{"compound": "C2 Nb1 Ti2", "space_group": "C2/c", "method": "r2SCAN", "calculated band gap [eV]": 0.00}
{"compound": "In₂Si₀.₇Ge₁.₃O₇", "space_group": "C2/m", "system": "random solid solution", "method": "HSE06", "calculated band gap [eV]": 4.12}
{"compound": "GdNi0.25Fe0.75O3", "space_group": "Pnma", "system": "random alloy", "method": "HSE06", "calculated band gap [eV]": 1.35}
{"compound": "MgₓZn₁₋ₓTe (x = 0.378)", "space_group": "F-43m", "system": "random solid solution", "method": "HSE06", "calculated band gap [eV]": 2.58}
{"compound": "GaSe₁₋ₓSₓ (x = 0.25)", "space_group": "P6₃/mmc", "system": "random solid solution", "method": "HSE06", "calculated band gap [eV]": 2.06}
{"compound": "Y1.5Sc4.5WO12", "space_group": "R-3", "system": "random alloy", "method": "HSE06", "calculated band gap [eV]": 4.71}
{"compound": "Zn(AlₓGa₁₋ₓ)₂O₄ (x = 0.875)", "space_group": "Fd-3m", "system": "random solid solution", "method": "HSE06", "calculated band gap [eV]": 5.76}
{"compound": "ScₓY₁₋ₓAlO₃ (x = 0.125)", "space_group": "Pnma", "system": "random solid solution", "method": "HSE06", "calculated band gap [eV]": 6.65}
{"compound": "NiₓCo₁₋ₓTa₂O₆ (x = 0.5)", "space_group": "P4₂/mnm", "system": "random solid solution", "method": "HSE06", "calculated band gap [eV]": 3.95}
{"compound": "Ga0.244In0.756Sb", "space_group": "F-43m", "system": "random alloy", "method": "HSE06", "calculated band gap [eV]": 0.41}
{"compound": "Cr1 Ni1 Se4", "space_group": "P2/m", "method": "r2SCAN+rVV10", "calculated band gap [eV]": 0.00}
{"compound": "Ta₂O₄.₈₃₃Se₀.₁₆₇", "space_group": "C2/c", "system": "random solid solution", "method": "HSE06", "calculated band gap [eV]": 2.56}